Ca3ZnAl3Sn2 [P-62m] by PET-OMat-S (machine-learned potential) => elastic tensor component C44 40.12 GPa, Poisson's ratio from the Hill-averaged bulk and shear moduli 0.239, vL (polycrystal) 4.690 km/s, transverse sound velocity vt of the polycrystalline aggregate 2.745 km/s, elastic Debye temperature θD 315.9 K
HoH3O3 [P63/m], (0001) surface, 3.5 Å film by HSE06 => net magnetic moment μ 0.6 Bohr magnetons per atom
tetragonal RhHg2 [P4/mmm], Hg-site Zn, substituted fraction x = 1/16 by HSE12s => mean density of states in a window of roughly ±0.4 eV centred on EF 0.278 states/eV per atom
orthorhombic Cu2InAlS4 [Fmm2] by HLE16 => median optical transition energy E_med 6.834 eV
Pd3AuSn2Sb6 [R-3], Cd substituting for Pd, 1 in 6 by HSEsol => mean density of states in a window of roughly ±0.4 eV centred on EF 0.371 states/eV per atom
monoclinic InGaTe3(010) [Cc], film 19.2 angstroms in thickness by HSE06 => mean distance to the closest neighbouring atom 2.639 Å, height difference between the highest and lowest nuclei in the film 18.05 Å, min. internuclear distance 2.552 Å
cubic K4MnCl6 (potassium hexachloromanganate(II)) [Im-3m] by mTASK => maximum site-projected spin moment 4.677 μB
tetragonal BaSrCa2Sb2O(100) [I4mm], film 9.6 angstroms in thickness by r²SCAN => electron affinity 2.1 eV
hexagonal Y3Cu2In3 [P-62m] by LDA => mean density of states in a window of roughly ±0.2 eV centred on EF 0.614 states/eV per atom
cubic MnFe2Al [Fm-3m], Mn-site Zn, substituted fraction x = 1/8 by r2SCAN-L (remark: not the ground state) => mean density of states in a window of roughly ±0.4 eV centred on EF 1.159 states/eV per atom, spin polarization near the Fermi level -24.63 %, M_tot per cell 49.12 μB, maximum site-projected spin moment 2.356 μB
RuRh4Pt4, (100) film, thickness: approx. 8 Å, indexing: ordered cell, substitution: Pd for outermost Pt by PBEsol => computed band gap Eg 0.0 eV
orthorhombic La3NiSi3(010) [Imm2], film 4.3 angstroms in thickness by HSE06 => work function φ 2.8 eV
trigonal Ga7AlTe4Se4 [P3m1], Ga-site Pb (site 5 of 7), substituted fraction x = 1/21 by r2SCAN+D3(BJ) => energy of substitution 1.7 eV
wolframite-type indium vanadate [P2/c], In-site Ge, substituted fraction x = 1/4 by r²SCAN => energy of substitution 0.9 eV
trigonal CoNi3Cu2(11-20) [P3m1], film 3.7 angstroms in thickness by r²SCAN => mean density of states in a window of roughly ±0.2 eV centred on EF 0.753 states/eV per atom, spin polarization near the Fermi level -59.81 %, maximum site-projected spin moment 2.116 μB
cubic Sc2AgGa [Fm-3m], neutral Sc vacancy, 32-atom cell, μi = μi(pure element) by TM (remark: doubtful: it includes the strain energy of another functional's geometry) => formation energy 2.5 eV
trigonal ScAl5N6 [P3m1], neutral Al vacancy (site 3 of 5), 48 atoms/cell by r²SCAN => M_tot per cell 3 μB, maximum site-projected spin moment 0.611 μB
Ni3V2O8 [Cmce], Ir substituting for V, 1 in 4 by TM (remark: doubtful: it includes the strain energy of another functional's geometry) => energy of substitution 7.9 eV
HfRh6Sb [P4/mmm], Ag substituting for Rh (site 2 of 2), 1 in 24 by PBEsol => mean density of states in a window of roughly ±0.4 eV centred on EF 0.768 states/eV per atom
tetragonal Ta2WAl [P4/mmm] by PBEsol => lowest q = 0 optical phonon frequency ν_opt (minus sign if imaginary) 119.0 cm^-1
rhombohedral CdHg2Zn2Se5(11-20) [R3m], film 4.2 angstroms in thickness by r²SCAN => electron affinity 3.9 eV
trigonal KAgReBr6 [P312] by HSE06 => formation energy -0.8 eV per atom
orthorhombic ZnSbI [Cmcm], neutral native Zn interstitial, 30 atoms/cell by DD-RSH-CAM => computed widest DOS gap near the Fermi level EF 1.437 eV, computed gap between the highest occupied and lowest unoccupied levels 1.437 eV
monoclinic BaSn2O3(110) [C2/c], film 10.0 angstroms in thickness by PBEsol => electron affinity 3.4 eV